First-principles data

At the TASK level, As_Ga near the Al2O3/As-terminated In0.5Ga0.5As(001) interface (interface 1 (Al2O3 on the upper As-terminated In0.5Ga0.5As(001) face), 2.3 Å into the In0.5Ga0.5As) (remark: one site in one model; the same calculation in HSE06 missed its lab check) shows an ε(+1/0) − E_VBM, In0.5Ga0.5As of 0.14 eV.

At the PBEsol level, interstitial K in θ-Al2O3 [C2/m] (in the lowest form on its migration path) (remark: not checked against measurements) shows a lowest principal elastic dipole moment at charge +1 and EF = Ev (positive sign: defect expands the lattice) of 11.8 eV, a P2 (principal elastic dipole components ordered P1 ≤ P2 ≤ P3, positive = expansive), q = +1, EF = E_VBM of 19.1 eV and a largest principal value of the elastic dipole tensor in charge state +1 with the Fermi level at the VBM (positive for lattice expansion) of 37.1 eV.

At the transition-state theory on r2SCAN+rVV10 level, the reaction Si-H* + Sb(OEt)3 → Si-Sb(OEt)2* + EtOH (ligand exchange on a hydrogen-ended surface) on H-covered Si(100)-(2×1) at 1 ML (one H per dimer atom) (1.18 nm² surface cell) (remark: not checked against measurements) shows a log10(k/s⁻¹) from the adsorbed state at 100 °C of 0.6, a log10(k/s⁻¹) from the adsorbed state at 200 °C of 3.2, a log10(k/s⁻¹) from the adsorbed state at 300 °C of 4.8 and a log10(k/s⁻¹) from the adsorbed state at 400 °C of 6.0.

At the r2SCAN+rVV10 level, a ferroelectric Pca2_1 HfO2(001) film sandwiched between W(110) electrodes under short-circuit conditions (8 cation planes thick, bcc W strained to fit the film, abrupt single-domain model, polarization counted from cubic fluorite, with 1/2 H added for each outermost cation at its top interface, polarized toward the top interface, planes counted from the interface that the polarization points away from) (remark: not checked against measurements) shows a plane-resolved DOS at E = EF in cation plane no. 1 of 0.097 per eV per cation, a plane-resolved DOS at E = EF in cation plane no. 2 of 0.0050 per eV per cation, a plane-resolved DOS at E = EF in cation plane no. 3 of 0.00025 per eV per cation, a plane-resolved DOS at E = EF in cation plane no. 4 of 1.9e-05 per eV per cation, a plane-resolved DOS at E = EF in cation plane no. 5 of 4.6e-05 per eV per cation and a plane-resolved DOS at E = EF in cation plane no. 6 of 0.00049 per eV per cation.

According to r²SCAN, C_Si–C_i in 4H-SiC [P6_3mc] (minimum-energy configuration at every charge state) (remark: not checked against measurements) has a defect relaxation volume in charge state +1 at EF = E_VBM of 0.9 Å^3, a trace of the relaxation volume tensor for q = +1, EF at the CBM of 1.2 Å^3, a gradient of formation energy against tensile biaxial strain, (001) plane, charge +1, p-type limit (EF at VBM) of -45 meV/%, a minimum ∂E_form/∂ε over orientations, uniaxial tension along [100] with lateral relaxation, charge state +1, Fermi level at Ev of -87 meV/% and a max ∂E_form/∂ε for [100] uniaxial stress, tension positive, maximum taken over orientations, charge state q = +1, εF = VBM of 121 meV/%.

At the optB88-vdW//rev-vdW-DF2 level, atomic Co adsorbed on Al/Co-terminated CoAl(110) precovered with 4.4 AlCl per nm² (0.91 nm² cell) (remark: the same calculation in rev-vdW-DF2 missed its lab check on clean surfaces; the program warned about an electronic state) shows a weakening of adsorption relative to the clean surface (positive if weaker) of -0.42 eV.

According to r2SCAN+rVV10, an isolated Ru atom on a WS2 monolayer under 3% in-plane biaxial tensile strain (remark: this method missed its lab check on metal adatoms) has an Eb of the adatom relative to the free atom (negative = bound) of -2.691 eV.

According to r2SCAN+rVV10, the band of the bend of OH bonded to Ga (mixed with the bend of OH bonded to two Zn; the higher in wavenumber of 2 such; one mode per cell) at the reacting site before the step O-H* + O-AlMe2* → (O)2AlMe* + CH4 (earlier: AlMe3 monomer binds at O-H and loses Me as CH4) on InGaZnO4 (amorphous, surface OH: 6.9 nm⁻²) (cell area 1.2 nm²) (remark: one small patch, and a learned potential made the glass; noisy force constants) has a weight of the assigned motion in the band of 53 %.

According to rev-vdW-DF2//r2SCAN+rVV10, the ligand transfer F* + TiCl4 → Cl* + TiFCl3, which hands Cl to a top Sc atom (originally bonded to 6 F) on hexacoordinate site on the (100) face of ScF3 (1.62 nm² surface cell) (remark: r2SCAN+rVV10 missed its lab check on barriers; a higher saddle may lie on the way; a lower path may exist; a more strongly bound state lies off this path) has a highest overall barrier between any state and a later state, with the desorption step counted of 1.16 eV.

At the ωB97M-V/SMD//B3LYP-D4 with no outer waters level, [NbO(HSO4)(SO4)(H2O)3](aq) (pentagonal bipyramidal, singlet, ligand bound by 3 sulfuryl O, protonated at sulfuryl O; ligand, in any protonation state: sulfate) shows an E(HOMO) of -11.034 eV, a lowest unoccupied molecular orbital (LUMO) energy (state may be diffuse) of 0.343 eV, a solvation free energy (continuum model) of -300.1 kJ mol⁻¹ and a dipole magnitude of 21.61 D.

According to PBEsol, the band of the in-plane vibration of H bonded to three Co (2 modes per cell) at the reacting site after the step aniline → NHPh* + H* (aniline dissociates at a bond to H) on clean Co(0001) (cell area 0.8 nm²) (remark: such values missed their lab check in r2SCAN+rVV10; the product may have lower forms) has an intensity-weighted band centre (harmonic) of 906 1/cm.

According to harmonic transition-state theory on rev-vdW-DF2, CHNH2* → CHNH* + H* on D0₂₃-ZrAl3(110), Al-terminated (remark: this method missed its lab check on barriers) has a log₁₀ of the forward rate constant kf (s⁻¹) at 200 °C of 4.5, a log₁₀ of the forward rate constant kf (s⁻¹) at 300 °C of 6.0, a log₁₀ of the forward rate constant kf (s⁻¹) at 400 °C of 7.0 and a log10 of the reverse rate constant in s⁻¹ at 300 °C, per site at unit coverages of -0.1.

According to LAK on r2SCAN geometries, an O atom (bonded to 1 In and 3 Zn at 1.97 to 2.37 Å) in amorphous In-Zn-O with In:Zn = 1:2 (pristine, quenched model 3) (remark: such values missed their lab check; a learned potential made the glass) has a ¹⁷O C_Q of 2.41 MHz.

According to rev-vdW-DF2//r2SCAN+rVV10, the ligand transfer F* + Hhfac → hfac* + HF, which hands hfac to a top Ga atom (originally bonded to 3 N and 3 F) on GaN(0001), with three F for every four top Ga atoms (1.40 nm² cell) (remark: r2SCAN+rVV10 missed its lab check on barriers; a higher saddle may lie on the way; the polar slab has an unscreened field) has an energy of the transition state relative to the isolated reactants of -1.08 eV.

According to HISS + one-dimensional multiphonon theory with HSE06 coupling, Tc on Si's site in beta-Si3N4 [P63/m] (net spin 1 μB at charge -2 and 0 μB at charge -3, in a metastable form at charge -3) (remark: one charge is never the lowest (negative U); a lower electronic state was found; the repulsion is overstated; such values missed their lab check badly, and real capture can be far faster) has a direct MPE electron capture cross section at 300 K (initial charge -2) of 3.3e-22 cm².

At the harmonic transition-state theory on r2SCAN+rVV10//rev-vdW-DF2 level, the elementary step CH3CHCC* → CH3CCC* + H* at the Co/Si-terminated (110) surface of CoSi2 (remark: the same calculation in rev-vdW-DF2 missed its lab check on barriers) shows a log₁₀ of the forward rate constant kf (s⁻¹) at 200 °C of 8.3, a log₁₀ of the forward rate constant kf (s⁻¹) at 300 °C of 9.2, a log₁₀ of the forward rate constant kf (s⁻¹) at 400 °C of 9.8 and a log10 of the reverse rate constant in s⁻¹ at 300 °C, per site at unit coverages of 5.7.